Computed values

cubic Mg<sub>3</sub>ZnTe<sub>4</sub> (#215) by DFT (PBE) -> density 4.055 g/cm³, mean distance to the nearest neighbour 2.744 Å, lattice constant a 6.428 Å, mean distance from Mg to its 4 nearest neighbours 2.811 Å, mean distance from Zn to its 4 nearest neighbours 2.704 Å
cubic MgZnGa<sub>4</sub>O<sub>8</sub> (#216) by DFT (PBEsol) -> density 5.648 g/cm³, mean distance to the nearest neighbour 1.979 Å, lattice constant a 8.359 Å, mean distance from Zn to its 4 nearest neighbours 1.974 Å, mean distance from Mg to its 4 nearest neighbours 1.971 Å
tetragonal CaWO<sub>4</sub> (#141) by DFT (PBE) -> density 5.102 g/cm³, mean distance to the nearest neighbour 1.896 Å, lattice constant a 7.458 Å, lattice constant c 6.738 Å, mean distance from W to its 4 nearest neighbours 1.798 Å; vs measured: CaWO4 (scheelite, I41/a): density 6 g/cm³ (specific gravity)
PtPd2NiSi2Ge2 (Pm) by DFT (PBEsol) -> density 9.496 g/cm³, mean distance to the nearest neighbour 2.407 Å, lattice constant a 5.539 Å, lattice constant b 3.522 Å, lattice constant c 5.989 Å, β of the conventional cell 90.55 °
triclinic Se<sub>2</sub>S (#1) by PBE+D3(BJ) -> density 4.404 g/cm³, mean distance to the nearest neighbour 2.269 Å, mean distance from Se to its 2 nearest neighbours 2.352 Å, mean distance from S to its 2 nearest neighbours 2.269 Å
tetragonal WSiC<sub>2</sub> (#115) by DFT (PBEsol) -> density 8.361 g/cm³, mean distance to the nearest neighbour 1.941 Å, mean distance from Si to its 4 nearest neighbours 1.910 Å, mean distance from W to its 4 nearest neighbours 2.031 Å
tetragonal Ta<sub>3</sub>Mo (#123) by DFT-LDA -> density 16.03 g/cm³, mean distance to the nearest neighbour 2.780 Å, mean distance from Mo to its 8 nearest neighbours 2.780 Å, mean distance from Ta to its 8 nearest neighbours 2.780 Å
Li4Sc2BiSbS8 (P-1) by DFT (PBEsol) -> density 3.882 g/cm³, mean distance to the nearest neighbour 2.616 Å, lattice constant a 6.428 Å, lattice constant b 7.518 Å, lattice constant c 7.618 Å, mean distance from Bi to its 6 nearest neighbours 2.755 Å
monoclinic Sc<sub>3</sub>In<sub>3</sub>AlGaN<sub>8</sub> (#8) by DFT-LDA -> density 6.562 g/cm³, mean distance to the nearest neighbour 2.173 Å, lattice constant a 20.50 Å, lattice constant b 3.142 Å, lattice constant c 5.428 Å, β of the conventional cell 95.16 °
monoclinic Mg<sub>2</sub>Sn<sub>3</sub>Ge<sub>3</sub>O<sub>8</sub> (#6) by DFT (PBEsol) -> density 5.508 g/cm³, mean distance to the nearest neighbour 2.014 Å, lattice constant a 4.333 Å, lattice constant b 3.953 Å, lattice constant c 13.33 Å, β of the conventional cell 97.76 °
monoclinic AlIn<sub>2</sub>GaP<sub>4</sub> (#6) by r2SCAN meta-GGA -> density 4.077 g/cm³, mean distance to the nearest neighbour 2.412 Å, lattice constant a 6.596 Å, lattice constant b 3.998 Å, lattice constant c 6.954 Å, β of the conventional cell 90.03 °
cubic BaSrZrTiO<sub>6</sub> (#216) by DFT (PBEsol) -> density 5.777 g/cm³, mean distance to the nearest neighbour 2.154 Å, lattice constant a 8.087 Å, mean distance from Ba to its 12 nearest neighbours 2.860 Å, mean distance from Sr to its 12 nearest neighbours 2.860 Å